| Crystal | Symmetry | System | Method | Remark | Result |
|---|---|---|---|---|---|
| Al3Cs2F13Tl2 | P2/m | - | r2SCAN+rVV10 | - | shear modulus 22 GPa; Young's modulus 55 GPa |
| O6Sb2U | C2/m | - | r2SCAN+D4 | - | net magnetic moment 0.00 μB/atom |
| Ge2MnNO6Sr2 | P-42_1m | - | r2SCAN meta-GGA | - | volume 15.1 Å³/atom |
| CeAuNS | P4/nmm | no spin | r2SCAN meta-GGA | - | formation energy -1.09 eV/atom |
| Fe2SiW | P3m1 | - | r2SCAN meta-GGA | - | volume 12.4 Å³/atom |
| LiO2V | P6_3/mmc | - | HSE06 hybrid DFT | - | calculated least direct gap 2.08 eV |
| ClF2HgK | Pm | - | r2SCAN meta-GGA | - | formation energy -1.92 eV/atom |
| BeCoO3 | R3m | - | r2SCAN meta-GGA | - | density 4.38 g/cm³; energy above competing phases 135 meV/atom; cohesive energy 5.14 eV/atom; states at Fermi level 0.34 per eV per atom |
| FeNa2O6Te | P2_1/c | - | r2SCAN meta-GGA | - | volume 10.7 Å³/atom |
| LiNiIrO4 | Imma | - | r2SCAN+U | - | energy above competing phases 24 meV/atom |
| CoFe2Ni | P4/mmm | - | r2SCAN meta-GGA | - | calculated band gap 0.00 eV |
| (001) Ca2O4Ti surface | P2_1/c | - | r2SCAN meta-GGA | perhaps lowered by a distortion | surface energy 0.92 J/m2 |
| Ag3O10SrTa3 | Fmm2 | - | DFT (PBE) | - | formation energy -2.16 eV/atom |
| Cs2HfF6 | C2/c | - | r2SCAN meta-GGA | - | density 5.82 g/cm³; cohesive energy 5.12 eV/atom |
| RbRhF3 | Pm-3m | - | r2SCAN meta-GGA | - | formation energy -2.09 eV/atom |
| F6I2SbTa | P-1 | NSP calculation | r2SCAN+rVV10 | - | calculated least direct gap 2.61 eV |
| NaLi2AgS2 | Ibam | - | DFT (PBE) | - | formation energy -0.99 eV/atom |
| La2ZrS5 | Pmc21 | - | r2SCAN meta-GGA | - | net magnetic moment 0.00 μB/atom |
| Fe2LiMoO6 | R3 | - | r2SCAN meta-GGA | - | net magnetic moment 0.00 μB/atom |
| CrO2Rb | R-3m | - | r2SCAN meta-GGA | - | net magnetic moment 0.75 μB/atom |
| Sr3Ca3P4 | R32 | - | LAK | - | net magnetic moment 0.00 μB/atom |
| AlIr2Li | Fm-3m | - | DFT (PBE) | - | volume 13.0 Å³/atom |
| CuCoF6 | C2 | - | r2SCAN+U | - | formation energy -1.88 eV/atom |
| La2Se3SnTh | Cc | - | r2SCAN+rVV10 | - | formation energy -1.80 eV/atom |
| HfMnAl | Amm2 | - | PBEsol+DMFT at 600 K with a fixed double counting, paramagnetic | - | paramagnet's gap by DMFT 0.0 eV; largest instantaneous local moment along one axis by DMFT 2.80 μB; paramagnet's largest lasting local moment along one axis by DMFT 2.2 μB |
| LiMnSe2 | P3m1 | - | r2SCAN meta-GGA | - | formation energy -0.84 eV/atom |
| Cu2ZnGeTe4 | I-4 | temperature: 300, doping: 20 | a constant relaxation time in r2SCAN with spin-orbit coupling | - | Seebeck coefficient with 10²⁰ electrons per cm³ at 300 K from the bands alone -63 μV/K; Seebeck coefficient with 10²⁰ holes per cm³ at 300 K from the bands alone 83 μV/K |
| AgF4Ho | I4_1/amd | - | HSE06 hybrid DFT | 4f levels left out | calculated least direct gap 4.65 eV |
| ClHMnO | P6_3mc | - | r2SCAN+rVV10 | - | shear modulus 22 GPa; Young's modulus 58 GPa |
| Cm2Mo3Si4 | P2_1/c | - | r2SCAN meta-GGA | - | largest atomic moment 6.68 μB; magnetisation 1.00 T; size of the spin polarisation at Fermi level 5 %; lead of parallel spins over the best other order 14 meV per magnetic atom |
| AsBaGeMn2 | P4/mmm | - | r2SCAN meta-GGA | - | calculated band gap 0.00 eV |
| CoCs4S4 | P-42_1c | - | r2SCAN meta-GGA | - | volume 36.9 Å³/atom |